First-principles data

Task: estimate the r²SCAN ΔSCF on r²SCAN+rVV10 geometries result for a C atom (bonded to 3 H and Al; C-Al 1.93 Å) of intact adsorbed AlMe2Cl on amorphous HfO2 with a surface fluorine density of 6.7 nm⁻² (at a coverage of 0.84/nm²) (remark: not checked against measurements; one small patch, and a learned potential made the glass; the surface is metastable, as it has a lower form).
Answer: C 1s binding energy shift relative to C bonded to 3 H and Al in gas-phase AlMe2Cl -1.64 eV, initial-state part of the C 1s binding-energy shift relative to C bonded to 3 H and Al in gas-phase AlMe2Cl -0.52 eV and final-state (screening) contribution to the C 1s core-level shift relative to C bonded to 3 H and Al in gaseous AlMe2Cl -1.12 eV

Q: What does r²SCAN ΔSCF on r²SCAN+rVV10 geometries give for a C atom (in a molecule with no bond to the surface; bonded to 3 F and C; one of 2 alike) of intact adsorbed hexafluoroacetylacetone (enol) on (101) surface of α-cristobalite SiO2 with a single-silanol density of 4.9 nm⁻² (at a coverage of 0.61/nm²) (remark: not checked against measurements)?
A: The C 1s core-level shift relative to C bonded to 3 F and C in gas-phase Hhfac, averaged over 2 such atoms is -0.15 eV, the initial-state part of the C 1s shift (relative to C bonded to 3 F and C in gaseous Hhfac, a mean over 2 such atoms) is 0.47 eV and the final-state (screening) part of the C 1s shift (relative to C bonded to 3 F and C in gaseous Hhfac, a mean over 2 such atoms) is -0.62 eV.

Q: What does RPBE ΔSCF on r²SCAN+rVV10 geometries give for a C atom (bonded to 2 C and Co, and to Ir of the surface) of intact adsorbed dicobalt hexacarbonyl tert-butylacetylene on bare Ir(111) (coverage 0.63 per nm²) (remark: not checked against measurements; partly dissociated, with a bond stretched by over 18%; at best metastable, as a reacted form is lower)?
A: The core-level C 1s binding-energy shift (relative to C bonded to 2 C and 2 Co in gaseous CCTBA, after adding the adsorbate-free surface's work function) is -1.16 eV.

Task: estimate the r²SCAN ΔSCF on r²SCAN+rVV10 geometries result for a C atom (bonded to H, N and 2 C; one of 2 alike) of intact adsorbed SiH3(NiPr2) on pristine monoclinic ZrO2(-111) (at a coverage of 0.75/nm²) (remark: not checked against measurements).
Answer: core-level C 1s binding-energy shift (relative to C bonded to H, N and 2 C in gaseous SiH3(NiPr2)) -1.11 eV, initial-state part of the C 1s shift (relative to C bonded to H, N and 2 C in gaseous SiH3(NiPr2)) 0.07 eV and final-state (screening) part of the C 1s shift (relative to C bonded to H, N and 2 C in gaseous SiH3(NiPr2)) -1.18 eV

Task: estimate the r²SCAN ΔSCF on r²SCAN+rVV10 geometries result for a C atom (in C2H6Al; bonded to 3 H and Al) of the adsorbed product of the step AlHMe2 → AlMe2* + H* on Mo(110) (clean surface) (at a coverage of 0.89/nm²) (remark: not checked against measurements; the product may have lower forms).
Answer: core-level C 1s binding-energy shift (relative to C bonded to 3 H and Al in gaseous AlHMe2, after adding the adsorbate-free surface's work function) -1.71 eV, initial-state part of the C 1s shift (relative to C bonded to 3 H and Al in gaseous AlHMe2, after adding the adsorbate-free surface's work function) 0.42 eV and final-state (screening) part of the C 1s shift (relative to C bonded to 3 H and Al in gaseous AlHMe2, after adding the adsorbate-free surface's work function) -2.13 eV

Q: What does PBEsol ΔSCF on r²SCAN+rVV10 geometries give for a C atom (in C2H3O2; bonded to 3 H and C) of the adsorbed product of the step OH* + AcOH → OAc* + H2O on hydroxyl-covered anatase TiO2(001) with a terminal OH density of 4.7 × 10¹⁴ cm⁻² (at a coverage of 0.78/nm²) (remark: not checked against measurements; the real surface's full reconstruction is left out; the product may have lower forms)?
A: The chemical shift ΔE_b of the carbon 1s binding energy relative to carbon bonded to 3 hydrogen atoms and to carbon in AcOH vapour is -1.12 eV.

Q: What does RPBE ΔSCF on r²SCAN+rVV10 geometries give for a C atom (bonded to H and 2 C, and to W of the surface; one of 4 alike) of intact adsorbed MgCp2 on W(110) (clean surface) (at a coverage of 0.88/nm²) (remark: not checked against measurements; partly dissociated, with a bond stretched by over 18%)?
A: The core-level C 1s binding-energy shift (relative to C bonded to H, 2 C and Mg in gaseous MgCp2, after adding the adsorbate-free surface's work function) is -1.40 eV.

Task: estimate the r²SCAN ΔSCF on r²SCAN+rVV10 geometries result for a C atom (in C6H18HfN3; bonded to 3 H and N; one of 6 alike) of the adsorbed product of the step O-H* + Hf(NMe2)4 → O-Hf(NMe2)3* + HNMe2 on (0001) face of beta-Si3N4 bearing 6.0 OH and 6.0 NH species per square nanometre (at a coverage of 0.67/nm²) (remark: not checked against measurements; the surface is metastable, as it has a lower form; the product may have lower forms).
Answer: core-level C 1s binding-energy shift relative to C bonded to 3 H and N in gaseous Hf(NMe2)4, a mean over 8 such atoms 0.13 eV, initial-state component of the C 1s core-level shift (CLS) with respect to C bonded to 3 H and N in the free Hf(NMe2)4 molecule, averaged over the 8 such atoms 0.75 eV and ΔE_FS for C 1s relative to C bonded to 3 H and N in gaseous Hf(NMe2)4, mean of 8 such atoms -0.62 eV

Task: estimate the HSE06 ΔSCF on r²SCAN+rVV10 geometries result for a C atom (bonded to 3 H and N; one of 8 alike) of intact adsorbed Zr(NMe2)4 on hydroxylated alpha-phase Al2O3 (0001) with 15.3 × 10¹⁴ bridging OH groups per cm² (at a coverage of 0.73/nm²) (remark: not checked against measurements).
Answer: C 1s core-level shift (CLS) vs. gas-phase Zr(NMe2)4 C bonded to 3 H and N, mean of 8 alike atoms -1.23 eV

Q: What does HSE06 ΔSCF on r²SCAN+rVV10 geometries give for a C atom (in C6H18HfN3; bonded to 3 H and N; one of 6 alike) of the adsorbed product of the step Hf(NMe2)4 → Hf(NMe2)3* + NMe2* on clean Ge(100)-p(2×2) with buckled dimers (at a coverage of 0.78/nm²) (remark: not checked against measurements; the product may have lower forms)?
A: The core-level C 1s binding-energy shift relative to C bonded to 3 H and N in gaseous Hf(NMe2)4, a mean over 8 such atoms is -0.31 eV.